Simulation summary

Task: estimate the DFT-r2SCAN result for Ba3Er2Cu2PtO10 in C2/m (300 K).
Answer: upper cut-off frequency enclosing 50% of the integrated spectral thermal conductivity κ(ω) 48 1/cm and upper cut-off frequency enclosing 90% of the integrated spectral thermal conductivity κ(ω) 150 1/cm

Task: estimate the DFT-r2SCAN result for EuRu2As2 in I4/mmm.
Answer: pressure shift rate of the highest-frequency vibrational mode 2.0 cm-1/GPa, Grüneisen parameter of the highest-frequency mode 0.46, lowest mode Grüneisen constant from 50 cm-1 upwards -0.5 and incompressibility 63 GPa

Task: estimate the r²SCAN+U result for FeSc2SnO6 in P1.
Answer: mean force-constant self-term for Fe 141 N/m, mean force-constant self-term for Sc 246 N/m, mean force-constant self-term for Sn 418 N/m and mean force-constant self-term for O 191 N/m

Q: What does r²SCAN + SOC give for electron carriers in AgBi2InS5 in Cmc21 (remark: The undoped crystal's own electrons and holes change the coefficient by 10 μV/K or more up to 10¹⁸ per cm³ at 900 K, and the second set's often at heavier doping and lower temperature too. Those values hang on the gap, and on giving electrons and holes the same relaxation time. r2SCAN usually makes a gap too narrow. HSE06 gives these bands a gap of 1.51 eV)?
A: The thermopower S with 1e+18 carriers/cm³ at 300 K is -478 μV/K, the thermopower S with 1e+19 carriers/cm³ at 300 K is -283 μV/K, the thermopower S with 1e+20 carriers/cm³ at 300 K is -115 μV/K and the thermopower S with 1e+21 carriers/cm³ at 300 K is -52 μV/K.

Q: What does DFT-r2SCAN give for Ca2ZnN2 in I4/mmm?
A: The Fröhlich coupling constant αh is 1.7 and the electron polaron coupling constant α is 2.1.

Task: estimate the DFT-r2SCAN result for BaRh3Ga2 in P6/mmm.
Answer: ħω_p,a 3.6 eV and c-axis plasma frequency 7.5 eV

Task: estimate the r²SCAN+U+rVV10 result for FeWO4Cl in P4/nmm (remark: has imaginary modes; without LO-TO splitting).
Answer: highest optical phonon frequency at Γ 1026 1/cm

Task: estimate the DFT-r2SCAN result for Ho2Te4O11 in C2/c.
Answer: heat capacity per unit mass at constant volume and 298 K 0.328 J/(g K)